First-principles data

LAK on r2SCAN geometries run on amorphous GaZnO_x (Ga/Zn = 1/1), Zn atom (bonded to 4 O; 3.89 Å from the defect) at interstitial H (charge -1; as H on metal; nearest metals Zn at 1.6 Å, Zn at 1.8 Å, Ga at 3.1 Å, Ga at 3.2 Å and Zn at 3.3 Å) (remark: such values missed their lab check; a learned potential made the glass; usually not the lowest form at this charge; the sign means little, as η is near 1) finished: nuclear quadrupole coupling constant C_Q of ⁶⁷Zn = -28.7 MHz
r2SCAN with half a core hole run on non-crystalline In–Ga–Zn oxide with [In]:[Ga]:[Zn] = 3:2:1, O atom (neighbours Ga at 1.89 Å (which has 4 O), In at 2.22 Å (6 O), Zn at 2.25 Å (5 O), In at 2.46 Å (6 O), In at 2.54 Å (4 O); 3.01 Å from the defect) at an O vacancy (charge 0; the missing O was bonded to 1 In, 1 Ga and 1 Zn; nearest metals In at 1.8 Å, Ga at 2.5 Å, Zn at 2.6 Å, Zn at 2.7 Å and In at 3.3 Å), spectral broadening 1 eV, measured ZnO peak used as the energy calibration standard (remark: such values missed their lab check; a learned potential made the glass; it may ionize in a larger cell) finished: E_onset (O K-edge, σ = 0.25 Mb) = 530.97 eV, intensity-weighted mean energy of the O K-edge absorption (528–548 eV) = 538.27 eV, O K-edge NEXAFS peak position (1st of 3) = 533.1 eV, energy position of oxygen K-edge XANES peak 2 of 3 = 537.4 eV, energy position of peak 3 of 3 in the O K-edge absorption spectrum = 540.9 eV
PBEsol on HSE06 geometries run on zircon-type hafnium orthosilicate, phosphorus at the silicon position neighboring phosphorus at the silicon position, charge -1, spin 1/2, about C1 symmetry, nucleus: O with 1 P at 1.72 Å and 2 Hf at 2.11 to 2.12 Å, 1.72 Å from the atom with the most spin, the lower in isotropic coupling's size of 2 such (remark: this charge is never the stable one) finished: ¹⁷O isotropic hyperfine coupling constant = -36.6 MHz, A_dip(¹⁷O) (A∥ = A_iso + 2A_dip) = -12.3 MHz, nuclear quadrupole coupling constant of ¹⁷O = -3.50 MHz, Voronoi spin population of the atom = 0.088 electrons
HSE06 ΔSCF on r2SCAN+rVV10 geometries run on bare (-111) surface of monoclinic HfO2, Hf atom (in C4H12HfN2; bonded to 2 N, and to 3 O of the surface) of the adsorbed product of the step Hf(NMe2)3* → Hf(NMe2)2* + NMe2* (earlier: Hf(NMe2)4 dissociates at its bond to NMe2), at a coverage of 0.76/nm² (remark: not checked against measurements; the product may have lower forms; less sure for a transition metal in a compound) finished: XPS chemical shift of Hf 4f7/2 with respect to Hf bonded to 4 N in TDMAHf vapor = 0.61 eV
TASK run on interstitial H near the interface of amorphous SiO2 on β-Ga2O3(010), 0.6 Å into the amorphous SiO2 from interface 2, bonded to 1 O at charge +1, bonded to 1 Ga at charge -1 (remark: one site in one model; a metastable level in HSE06; the same calculation in HSE06 missed its lab check) finished: thermodynamic transition level ε(0/-1) relative to the β-Ga2O3 VBM = 1.08 eV
r²SCAN run on amorphous In-Ga-Zn oxide (In:Ga:Zn = 1:1:2), O atom (bonded to 2 In and 2 Zn; to 2 In and 1 Zn without the defect; 3.15 Å from the defect) at an O vacancy with one H 4.3 Å away (charge -1; as H on metal; the missing O was bonded to 2 In and 2 Zn; the metals nearest to the vacant site are In at 1.7 Å, Zn at 1.9 Å, Zn at 2.0 Å, Zn at 2.6 Å and Zn at 3.3 Å) (remark: such values missed their lab check; a learned potential made the glass; it may ionize in a larger cell; metals trap two of the electrons, and in HSE06 such forms are almost never as stable as charge +1; includes a lasting rearrangement of the glass) finished: NQCC C_Q for ¹⁷O = -3.17 MHz, quadrupolar asymmetry = 0.68
r2SCAN molecular dynamics run on clean Ge(100)-p(2×2) buckled-dimer surface after addition of 0.8 HBr per nm², recoil ejection of GeBr from the surface, one run with GeBr recoiling as a unit at an initial 7.327 eV along the outward normal, bound to the surface by 3 Ge–Ge bonds, its Ge starting 2.23 Å below the uppermost atom, 1.28 nm² supercell at 0 K finished: magnetic moment enclosed by the atom-centred spheres of the GeBr at a simulation time of 181.19 fs = 0.24 μ_B, magnetic moment enclosed by the atom-centred spheres of the GeBr at a simulation time of 225.19 fs = 0.35 μ_B, magnetic moment enclosed by the atom-centred spheres of the GeBr at a simulation time of 275.79 fs = 0.36 μ_B
PBEsol (partly with r2SCAN force constants) + T-matrix and Boltzmann transport run on wurtzite zinc(II) oxide (P63mc, hexagonal), gold at the zinc position, 1E20 defects/cm3 of charge +1, Au relaxes away from the ideal site, phonon scattering by carriers not included (remark: the same calculation in r2SCAN missed its lab check on dopants that give free carriers; the defect's scattering is probably a little low; sensitive to a small gap between the defect's levels) finished: mean phonon scattering rate at 1.5 THz due solely to defect-induced IFC changes = 2.2 ns⁻¹, mean phonon scattering rate at 2 THz due solely to defect-induced IFC changes = 9.8 ns⁻¹, mean phonon scattering rate at 3 THz due solely to defect-induced IFC changes = 44 ns⁻¹, mean phonon scattering rate at 4 THz due solely to defect-induced IFC changes = 51 ns⁻¹
PBEsol ΔSCF on HSE06 geometries run on SiO2 on 4H-SiC(11-20), added N atom (bonded to 4 Si at 1.76 to 1.96 Å; 2.3 Å into the 4H-SiC from the interface) at N on C's site with added H (charge +2; 0.5 Å into the 4H-SiC from the interface) in a stack (remark: atoms' shifts narrowly missed their lab check; one small model of the interface) finished: binding-energy separation between the N 1s core level and the 4H-SiC VBM (calibrated with one measured line) = 399.15 eV
r2SCAN+rVV10 run on ferroelectric Pca2_1 HfO2(111) film sandwiched between Ru(0001) electrodes under short-circuit conditions, 6 cation planes thick, hcp Ru strained to fit the film, abrupt single-domain model, polarization counted from cubic fluorite, with 1 O removed for each outermost cation at its top interface, polarized away from the top interface (remark: not checked against measurements) finished: normal component of the zero-field polarization for the geometry of the film's central layers, measured from centrosymmetric cubic fluorite = 36.7 μC cm⁻², electric displacement field (D) at the film midplane = 38.1 μC cm⁻², out-of-plane strain at the film center relative to bulk with the same in-plane lattice parameters = 0.0 %, average out-of-plane polar displacement of cations relative to anions in the bulk = 0.17 Å
DD-PBE0 on HSE06 geometries run on 4H-carborundum (P63mc, hexagonal), phosphorus at the silicon position neighboring vanadium at the silicon position, 4H polytype, charge +1, spin 1/2, on the quasi-cubic site of Si and the quasi-cubic site of Si, about C1 symmetry, nucleus: V with 4 C at 1.95 to 2.00 Å, part of the defect and with the most spin finished: Voronoi spin population of the atom = 0.980 electrons
r²SCAN run on wurtzite aluminium nitride (P63mc, hexagonal), phosphorus at the nitrogen position, M_tot = 0 μ_B at q = +2, M_tot = 1 μ_B at q = +1, metastable state at q = +2 (remark: one charge would lose its carrier to a band; one vibration describes it poorly; from an extrapolated curve; such values missed their lab check) finished: Huang–Rhys factor S for relaxation in charge state +2 from the geometry of charge state +1 = 12
r2SCAN+rVV10 run on freestanding (100)-oriented ZrO2 thin film 6 cation layers thick, cut from the ferroelectric orthorhombic Pca2_1 phase, polar axis along c, 1×2 cell, no passivation, 2 Zr replaced by Lu with 1 vacant O site(s) per 51 Å² cell, dopants in the middle layers (remark: not checked against measurements; the doped film is only metastable) finished: mean doping-induced bond-vector change in cation layer 1 from the surface, averaged over both faces = 0.18 Å, mean doping-induced bond-vector change in cation layer 2 from the surface, averaged over both faces = 0.22 Å, mean doping-induced bond-vector change in cation layer 3 from the surface, averaged over both faces = 0.24 Å
r²SCAN run on undercoordinated Si atom with two Si neighbours and one O neighbour near the interface of a La-doped HfO2/SiO2 stack on Si(001), 0.5 Å into the Si from interface 1, the upper (001) face of Si against SiO2, total charge +1, reaction: Si-H → bare Si + H in a nearby bond (remark: one path at one site in one model; only H's modes are counted; the same calculation in HSE06 missed its lab check) finished: ZPE correction to the forward barrier (H) = -0.063 eV, zero-point correction to the forward migration or reaction barrier for ²H = -0.045 eV, ΔZPE of the reverse barrier with hydrogen = -0.063 eV, ΔZPE of the reverse barrier with deuterium = -0.045 eV, ZPE correction to the reaction energy (H) = 0.000 eV, ZPE(final state) − ZPE(initial state), D isotope = 0.000 eV
r2SCAN with HSE06 band edges run on silicon carbodiimide nitride (Aea2, orthorhombic), tungsten interstitial (remark: a lower state may be missing; such peaks were too low in GaN) finished: PL peak position for radiative electron capture by the +1 charge state = 2.48 eV
rev-vdW-DF2 run on reaction Al(CH3CH(CH2)CH3)(dmap)* → Al(dmap)* + CH3CH(CH2)CH3* on Al/Cu-terminated θ-CuAl2(101), dmap: 1-dimethylamino-2-propoxide (remark: this method missed its lab check) finished: reaction barrier measured from the adsorbed reactant = 0.91 eV